DFT results

| formula | system | functional | remark | result |
|---|---|---|---|---|
| N vacancy with added Cl near the Si2N2O/Si(001) interface | z = 0.2 Å into Si, with z = 0 at interface 1 | HSE06 | one site in one model | net spin moment (charge state +2) 0.00 μB; length of the Cl atom's shortest bond, to Si (charge state +2) 2.154 Å; intrinsic atomic orbital (IAO) charge of the Cl atom (charge state +2) -0.07 e |
| interstitial H near the interface of SiO2 on Si0.75Ge0.25(110) strained to Si | 0.3-Å depth in Si0.75Ge0.25 relative to interface 1, 2 Si first neighbours at q = +1 versus 1 at q = -1 | HSE06 | one site in one model | net spin moment (charge state -1) 0.00 μB; length of the H atom's shortest bond, to Si (charge state -1) 1.547 Å; intrinsic atomic orbital (IAO) charge of the H atom (charge state -1) -0.21 e |
| one F atom on defective freestanding ML 1H-WSe2 (single Se vacancy in the top plane) | at the top of the permeation barrier | HSE06-D3(BJ) on r²SCAN+rVV10 geometries | bonds of the sheet break open | net spin moment 1 μB; calculated gap between the filled and empty levels at Γ (in a periodic sheet of 80 atoms) 1.25 eV |
| H interstitial near the m-ZrO2(001)/a-SiO2 interface | d = 0.4 Å from interface 1 into a-SiO2, bonding: 1 O (q = +1), 2 Zr (q = -1) | HSE06 | one site in one model; its depth differs with its charge | net spin moment (charge state -1) 0.00 μB; length of the H atom's shortest bond, to Zr (charge state -1) 1.982 Å; intrinsic atomic orbital (IAO) charge of the H atom (charge state -1) -0.28 e |
| a Si vacancy near the interface of Si4O5N2 on Si(001) | 5.1 Å into the Si from interface 1, at a site bonded to 4 Si | HSE06 | one site in one model | net spin moment (charge state 0) 0.00 μB; shortest distance across the vacancy, Si-Si (charge state 0) 2.61 Å |
| Se on Si's site near the interface of pseudomorphic Si0.75Ge0.25 on Si(001) | 2.1 Å into the Si0.75Ge0.25 from interface 1, site bonded to 4 Si | HSE06 | one site in one model | net spin moment (charge state 0) 0.00 μB; length of the Se atom's shortest bond, to Si (charge state 0) 2.517 Å; intrinsic atomic orbital (IAO) charge of the Se atom (charge state 0) -0.04 e |
| regular O atom (as a self-trapping site) near the interface of SiO2 on the polar faces of 4H-SiC (model 3) | 1.1 Å inside the amorphous SiO2 layer from interface 1, which it forms with the Si face ((0001)) of 4H-SiC, at a site with 2 bonds to Si | HSE06 | one site in one model | net spin moment (charge state 0) 0.00 μB |
| In on Al's site near the interface of Al2O3 on As-terminated In0.5Ga0.5As(001) | 0.2 Å into the amorphous Al2O3 from interface 1, the upper As-terminated (001) face of In0.5Ga0.5As against Al2O3, at a site bonded to 1 As + 4 O | HSE06 | one site in one model | net spin moment (charge state 0) 0.00 μB; length of the In atom's shortest bond, to O (charge state 0) 2.076 Å; intrinsic atomic orbital (IAO) charge of the In atom (charge state 0) 0.74 e |
| substitutional NH3 on the Se site in a freestanding 2H-WSe2 monolayer | - | HSE06 | the same atoms are lower as another defect; such sites, shapes and spins missed their lab check | net spin moment (charge +2) 0.0 μB; net spin moment (charge +1) 1 μB; net spin moment (charge 0) 0.0 μB; net spin moment (charge -1) 1 μB |
| Ga on Hf's site near the interface of amorphous HfO2 on amorphous In3GaZn2O8 | 0.1 Å into the amorphous In3GaZn2O8 from interface 1, at a site bonded to 6 O | HSE06 | one site in one model | net spin moment (charge state 0) 1 μB; length of the Ga atom's shortest bond, to O (charge state 0) 1.889 Å; intrinsic atomic orbital (IAO) charge of the Ga atom (charge state 0) 1.03 e; largest Hirshfeld spin of one atom, on O (charge state 0) 0.55 μB |
| oxygen vacancy with incorporated nitrogen near the interface between amorphous Al2O3 and the amorphous InGaZnO4 beneath it | a-InGaZnO4 side of interface 2, d = 0.7 Å | HSE06 | one site in one model; the passivant doesn't stay bonded at the defect; its depth differs with its charge | net spin moment (charge state +5) 0.00 μB; length of the N atom's shortest bond, to O (charge state +5) 1.210 Å; intrinsic atomic orbital (IAO) charge of the N atom (charge state +5) 0.33 e |
| an O vacancy with added 2 H near the interface of orthorhombic HfO2(100) on amorphous SiO2 | 0.3 Å into the orthorhombic HfO2 from interface 1 | HSE06 | one site in one model | net spin moment (charge state 0) 0.00 μB |